crystal & space group & case & theory & remark & electron-phonon coupling strength λ & electronic mean free path ℓ at 300 K [nm] & experiment \\
\hline
TiW3 & Pm-3n, No. 223 & - & DFT-PBEsol & - & 0.651 & 2.210 & - \\
NiCu2Al3 & Cmmm & on the lattice of PtCu2Al3 & DFT-PBEsol & - & 0.399 & 14.63 & - \\
ordered Hf0.5Zr0.5Zn & P4/mmm, No. 123 & - & DFT (r2SCAN) & - & 0.092 & 20.98 & - \\
Ag2Ca & Imma, No. 74 & - & DFT (r2SCAN) & - & 0.193 & 20.33 & - \\
WZr2Ge2Si4 & C222, No. 21 & in the Ta2WGe2Si4 lattice & DFT (r2SCAN) & - & 0.240 & 16.13 & - \\
hexagonal TiB2 & - & - & DFT-PBEsol & - & 0.116 & 40.65 & - \\
NiTaSi & C2/m, No. 12 & - & DFT (r2SCAN) & - & 0.364 & 5.903 & - \\
MoNb2Ta & Immm, No. 71 & in the HfNb2Mo lattice & DFT-PBEsol & - & 0.691 & 5.499 & - \\
beta-Sn & I41/amd, No. 141 & +3% uniaxial deformation along [110] & DFT (r2SCAN) & - & 0.804 & 8.189 & unstrained Sn (I41/amd): electron–phonon coupling constant = 0.72 (tunnelling) \\
AuTiZr & Imma, No. 74 & - & DFT (r2SCAN) & doubtful & 1.177 & 1.101 & - \\
WCu4Al & Cmmm & - & DFT (r2SCAN) & - & 0.529 & 5.220 & - \\
PtAg2Cu & Cmmm & on the lattice of PtPd2Cu & DFT (r2SCAN) & - & 0.125 & 37.11 & - \\
alpha-Zr & - & shear strain of +3% between the [11-20] and [0001] directions & DFT (r2SCAN) & - & 0.571 & 3.623 & unstrained Zr (hcp, P63/mmc): electron–phonon coupling constant = 0.41 \\
W2NbZrC2 & Pm, No. 6 & - & DFT (r2SCAN) & - & 0.442 & 6.099 & - \\
W3TaB4 & Pmm2, No. 25 & - & DFT-PBEsol & - & 0.486 & 7.944 & - \\
Mo5Nb3 & Cmmm, No. 65 & - & DFT (r2SCAN) & - & 0.270 & 16.78 & - \\
half-Heusler NiTiSb & - & - & DFT (r2SCAN) & - & 0.501 & 2.371 & - \\
Ni2YB2C & I4/mmm, No. 139 & (100) plane strained biaxially by +2.4%, remaining dimensions unchanged & DFT-PBEsol & - & 0.731 & 3.485 & - \\
NbHfN2 & Pmm2, No. 25 & - & DFT (r2SCAN) & - & 0.568 & 3.383 & - \\
W5Mo3 & Im-3m & - & DFT-PBEsol & - & 0.327 & 15.00 & - \\
RuTa3 & Immm, No. 71 & - & DFT (r2SCAN) & - & 0.279 & 12.23 & - \\
InNi4Sc & F-43m, No. 216 & - & DFT (r2SCAN) & - & 0.246 & 5.284 & - \\
WMo2Ru5 & Fmm2 & - & DFT (r2SCAN) & - & 0.617 & 4.489 & - \\
gamma′-Co3Nb & - & - & DFT-PBEsol & - & 0.192 & 9.713 & - \\